Compound; Space group; System; Functional; Result
SrCaIrPtSn4; Amm2, #38; -; DFT-PBEsol; calculated band gap 0.0 eV
Nb4GaC2P; P-6m2, #187; pressure: 4.5 GPa; AM05; density of states within about 0.2 eV of the Fermi level 0.367 states/eV per atom